crystal	symmetry	functional	result	experimental value
Cs2KTl3Br6	C2/m	r²SCAN+rVV10 shifted to the HSE06 gap	refractive index at long wavelengths 1.91; electronic permittivity 3.64; refractive index at 589 nm 1.97; birefringence at long wavelengths 0.044; birefringence at 589 nm 0.051; Abbe number 21	-
C16H13NO3	P-1	r²SCAN+rVV10 shifted to the HSE06 gap	refractive index at long wavelengths 1.95; electronic permittivity 3.80; refractive index at 589 nm 2.10; birefringence at long wavelengths 0.773; birefringence at 589 nm 0.996; onset of direct absorption at 1 per μm 2.62 eV	-
Li3Ni2Co2O8	P-1	r²SCAN+U shifted to the HSE06 gap	refractive index at long wavelengths 3.11; electronic permittivity 9.64; refractive index at 589 nm 3.04; birefringence at long wavelengths 0.382; birefringence at 589 nm 0.604; onset of direct absorption at 1 per μm 0.56 eV	-
C14H6AgN7O3	Cm	r²SCAN+rVV10 shifted to the HSE06 gap	refractive index at long wavelengths 1.82; electronic permittivity 3.29; refractive index at 589 nm 1.88; birefringence at long wavelengths 0.285; birefringence at 589 nm 0.313; Abbe number 16	-
Li2UCl5	Pmmn	r²SCAN+U shifted to the HSE06 gap	refractive index at long wavelengths 1.78; electronic permittivity 3.17; refractive index at 589 nm 1.82; birefringence at long wavelengths 0.081; birefringence at 589 nm 0.114; Abbe number 20	-
ScVF7	Cmcm	r²SCAN+U shifted to the HSE06 gap	refractive index at long wavelengths 1.59; electronic permittivity 2.54; refractive index at 589 nm 1.61; birefringence at long wavelengths 0.101; birefringence at 589 nm 0.110; Abbe number 43	-
TiAs2O7	C2/c	r²SCAN shifted to the HSE06 gap	refractive index at long wavelengths 1.92; electronic permittivity 3.68; refractive index at 589 nm 1.96; birefringence at long wavelengths 0.078; birefringence at 589 nm 0.089; Abbe number 27	-
Rb2SrU2O7	I4/mmm	r²SCAN+U shifted to the HSE06 gap	refractive index at long wavelengths 1.90; electronic permittivity 3.59; refractive index at 589 nm 1.93; birefringence at long wavelengths 0.068; birefringence at 589 nm 0.070; Abbe number 33	-
Ca3CrN4	Pmn21	r²SCAN shifted to the HSE06 gap	refractive index at long wavelengths 2.38; electronic permittivity 5.67; refractive index at 589 nm 2.57; birefringence at long wavelengths 0.087; birefringence at 589 nm 0.121; Abbe number 8.3	-
Zn2(PO4)F	C2/c	r²SCAN shifted to the HSE06 gap	refractive index at long wavelengths 1.67; electronic permittivity 2.80; refractive index at 589 nm 1.69; birefringence at long wavelengths 0.014; birefringence at 589 nm 0.015; Abbe number 73	-
CsFeCl3·2H2O	Pcca	r²SCAN+U shifted to the HSE06 gap	refractive index at long wavelengths 1.66; electronic permittivity 2.76; refractive index at 589 nm 1.68; birefringence at long wavelengths 0.064; birefringence at 589 nm 0.068; Abbe number 46	-
SrAcAgS3	Cmcm	r²SCAN+rVV10 shifted to the HSE06 gap	refractive index at long wavelengths 2.35; electronic permittivity 5.54; refractive index at 589 nm 2.48; birefringence at long wavelengths 0.047; birefringence at 589 nm 0.050; Abbe number 14	-
C6H38B2MgN18	R-3	r²SCAN+rVV10 shifted to the HSE06 gap	refractive index at long wavelengths 1.62; electronic permittivity 2.64; refractive index at 589 nm 1.64; birefringence at long wavelengths 0.024; birefringence at 589 nm 0.023; Abbe number 45	-
PbMnCl5	C2/c	r²SCAN+U+rVV10 shifted to the HSE06 gap	refractive index at long wavelengths 2.05; electronic permittivity 4.21; refractive index at 589 nm 2.19; birefringence at long wavelengths 0.260; birefringence at 589 nm 0.373; onset of direct absorption at 1 per μm 2.37 eV	-
Ba2MgSb2	Ibam	r²SCAN+rVV10 shifted to the HSE06 gap	refractive index at long wavelengths 2.97; electronic permittivity 8.84; refractive index at 589 nm 3.58; birefringence at long wavelengths 0.138; birefringence at 589 nm 0.333; onset of direct absorption at 1 per μm 1.25 eV	-
Rb2SnBr3Cl	Immm	r²SCAN+rVV10 shifted to the HSE06 gap	refractive index at long wavelengths 2.06; electronic permittivity 4.24; refractive index at 589 nm 2.12; birefringence at long wavelengths 0.376; birefringence at 589 nm 0.260; onset of direct absorption at 1 per μm 1.58 eV	-
Ba2GaSbS5	Cmc21	r²SCAN+rVV10 shifted to the HSE06 gap	refractive index at long wavelengths 2.54; electronic permittivity 6.46; refractive index at 589 nm 2.76; birefringence at long wavelengths 0.174; birefringence at 589 nm 0.224; onset of direct absorption at 1 per μm 2.45 eV	-
tetragonal lithium indium oxide	-	r²SCAN shifted to the HSE06 gap	refractive index at long wavelengths 1.92; electronic permittivity 3.68; refractive index at 589 nm 1.96; birefringence at long wavelengths 0.019; birefringence at 589 nm 0.022; Abbe number 29	-
Cs2NaCaBr5	Cmc21	r²SCAN+rVV10 shifted to the HSE06 gap	refractive index at long wavelengths 1.70; electronic permittivity 2.89; refractive index at 589 nm 1.73; birefringence at long wavelengths 0.018; birefringence at 589 nm 0.020; Abbe number 36	-
BiAsO3	P21/c	r²SCAN shifted to the HSE06 gap + SOC	refractive index at long wavelengths 2.25; electronic permittivity 5.08; refractive index at 589 nm 2.38; birefringence at long wavelengths 0.075; birefringence at 589 nm 0.092; Abbe number 12	-
CsTlSiSe3	P-1	r²SCAN+rVV10 shifted to the HSE06 gap	refractive index at long wavelengths 2.34; electronic permittivity 5.49; refractive index at 589 nm 2.52; birefringence at long wavelengths 0.202; birefringence at 589 nm 0.249; Abbe number 9.1	-
P2O3F4 (diphosphoryl tetrafluoride)	Pcca	r²SCAN+rVV10 shifted to the HSE06 gap	refractive index at long wavelengths 1.45; electronic permittivity 2.10; refractive index at 589 nm 1.46; birefringence at long wavelengths 0.057; birefringence at 589 nm 0.059; Abbe number 95	-
Rb3CuHg2F9	C2/m	r²SCAN shifted to the HSE06 gap	refractive index at long wavelengths 1.61; electronic permittivity 2.59; refractive index at 589 nm 1.64; birefringence at long wavelengths 0.016; birefringence at 589 nm 0.020; Abbe number 28	-
pyrochlore Y2V2O7	-	r²SCAN+U shifted to the HSE06 gap	refractive index at long wavelengths 2.28; electronic permittivity 5.22; refractive index at 589 nm 2.42; onset of direct absorption at 1 per μm 2.69 eV; calculated onset above band gap 0.66 eV; onset of direct absorption at 10 per μm 2.76 eV	-
Y4Ni3MnO12	P-1	r²SCAN+U shifted to the HSE06 gap	refractive index at long wavelengths 2.72; electronic permittivity 7.38; refractive index at 589 nm 2.43; birefringence at long wavelengths 0.158; birefringence at 589 nm 1.487; onset of direct absorption at 1 per μm 1.54 eV	-
CaCuPdF6	P42nm	r²SCAN shifted to the HSE06 gap	refractive index at long wavelengths 1.61; electronic permittivity 2.59; refractive index at 589 nm 1.65; birefringence at long wavelengths 0.017; birefringence at 589 nm 0.015; Abbe number 21	-
Li2PbRh2O6	C2/m	r²SCAN shifted to the HSE06 gap	refractive index at long wavelengths 2.54; electronic permittivity 6.44; refractive index at 589 nm 2.85; birefringence at long wavelengths 0.638; birefringence at 589 nm 0.964; onset of direct absorption at 1 per μm 2.68 eV	-
NaB3O5 (sodium triborate)	Pna21	r²SCAN shifted to the HSE06 gap	refractive index at long wavelengths 1.56; electronic permittivity 2.44; refractive index at 589 nm 1.57; birefringence at long wavelengths 0.038; birefringence at 589 nm 0.039; Abbe number 85	NaB3O5 (phase not stated): refractive index = 1.583 (at 589 nm, greatest principal value)
banalsite (Na2BaAl4Si4O16)	Iba2	r²SCAN shifted to the HSE06 gap	refractive index at long wavelengths 1.55; electronic permittivity 2.41; refractive index at 589 nm 1.56; birefringence at long wavelengths 0.005; birefringence at 589 nm 0.005; Abbe number 75	Na2BaAl4Si4O16 (banalsite, Ibam): refractive index = 1.571 (at 589 nm, middle principal value, natural mineral, near-ideal composition)
K3NdSm2Te6	C2/m	r²SCAN+rVV10 shifted to the HSE06 gap	refractive index at long wavelengths 2.51; electronic permittivity 6.31; refractive index at 589 nm 2.85; birefringence at long wavelengths 0.185; birefringence at 589 nm 0.347; onset of direct absorption at 1 per μm 2.69 eV	-
Ta3SeI3Br4	P3m1	r²SCAN+rVV10 shifted to the HSE06 gap	refractive index at long wavelengths 2.72; electronic permittivity 7.38; refractive index at 589 nm 2.77; birefringence at long wavelengths 0.403; birefringence at 589 nm 0.141; onset of direct absorption at 1 per μm 1.50 eV	-
CaZnP	C2/m	r²SCAN shifted to the HSE06 gap	refractive index at long wavelengths 3.19; electronic permittivity 10.2; refractive index at 589 nm 4.03; birefringence at long wavelengths 0.182; birefringence at 589 nm 0.306; onset of direct absorption at 1 per μm 1.53 eV	-